First-principles data

* FeF4 [P2_12_12_1, no. 19]: r2SCAN+U magnetisation 0.76 T